Simulation summary

1. Nb1 Ti5 (P6/mmm, No. 191): HISS elastic-constant Debye temperature TD 489.4 K
2. TiPtRu2 (P4/mmm): GGA-PBEsol elastic-constant Debye temperature TD 457.2 K
3. Al1 Pd2 Pt1 (P4/mmm, No. 123): DFT-LDA elastic-constant Debye temperature TD 325.6 K
4. Cd1 Se1 Sn1 (P3m1, No. 156): DFT-LDA elastic-constant Debye temperature TD 200.5 K
5. InGaAlP3 (Cc): MACE-MPA-0 (machine-learned potential) elastic-constant Debye temperature TD 383.8 K
6. B2NP (Pmn21): PET-OMat-S (machine-learned potential) elastic-constant Debye temperature TD 1240 K
7. Hf1 K2 Pb1 Te4 (P2/m, No. 10): GGA-PBEsol elastic-constant Debye temperature TD 175.4 K
8. In3AlSb2As2 (C2): SevenNet-0 (machine-learned potential) elastic-constant Debye temperature TD 185.1 K
9. As2 B4 P1 Sb1 (Pmm2, No. 25): GFN1-xTB (tight binding) elastic-constant Debye temperature TD 646.6 K
10. CsKPdH2 (R3m): GGA-PBEsol elastic-constant Debye temperature TD 130.0 K
11. In2GaAsBi2 (Imm2): GGA-PBEsol elastic-constant Debye temperature TD 172.0 K
12. O6 Sn1 Ti2 (P-31m, No. 162): GGA-PBEsol elastic-constant Debye temperature TD 686.0 K
13. WRh2Al (P4/mmm): GGA-PBEsol elastic-constant Debye temperature TD 475.5 K
14. Au2 Ir1 Ru1 (I-4m2, No. 119): GGA-PBEsol elastic-constant Debye temperature TD 270.2 K
15. Al2 Ga1 In1 N2 Sb2 (Pm, No. 6): HSE06 hybrid DFT elastic-constant Debye temperature TD 326.6 K
16. V2Rh3 (Immm): GGA-PBEsol elastic-constant Debye temperature TD 441.6 K
17. Ag1 Br2 Li4 N1 (R-3m, No. 166): GGA-PBEsol elastic-constant Debye temperature TD 271.9 K
18. Al2 As2 Ga1 Sb1 (Imm2, No. 44): PET-OMAD-S (machine-learned potential) elastic-constant Debye temperature TD 316.5 K
19. B2 Bi1 Fe1 O6 (R-3, No. 148): HISS (remark: not the ground state) elastic-constant Debye temperature TD 531.0 K
20. Ca3 S4 Sr1 (P4/mmm, No. 123): GGA-PBEsol elastic-constant Debye temperature TD 419.5 K
21. Al1 B2 La1 O6 (R-3, No. 148): GGA-PBEsol elastic-constant Debye temperature TD 549.4 K
22. Ag4 Al1 Ga3 Zr4 (Imm2, No. 44): SevenNet-l3i5 (machine-learned potential) elastic-constant Debye temperature TD 274.3 K
23. Cu1 Hf1 Pd2 (I4/mmm, No. 139): GGA-PBEsol elastic-constant Debye temperature TD 325.4 K
24. Bi3 Sn1 (Pmm2, No. 25): GGA-PBEsol elastic-constant Debye temperature TD 97.48 K
25. Bi1 S6 Sb1 Y2 (Pm, No. 6): PET-OMAD-S (machine-learned potential) elastic-constant Debye temperature TD 281.6 K
26. LuZnAsO (R-3m): GGA-PBEsol elastic-constant Debye temperature TD 333.7 K
27. Ge1 Hf1 Nb1 Ti1 (P4mm, No. 99): GGA-PBEsol elastic-constant Debye temperature TD 306.2 K
28. Gd2Si2O7 (C2/m): GGA-PBEsol elastic-constant Debye temperature TD 436.3 K
29. Cd2 Hg2 Se1 Te3 (Fmm2, No. 42): r2SCAN meta-GGA elastic-constant Debye temperature TD 149.6 K
30. H6 Hf1 K2 (P-62m, No. 189): GGA-PBEsol elastic-constant Debye temperature TD 359.7 K
31. Ba2CdCu (R3m): GGA-PBEsol elastic-constant Debye temperature TD 102.1 K
32. Au1 I1 Rb2 (Cmcm, No. 63): GGA-PBEsol elastic-constant Debye temperature TD 107.7 K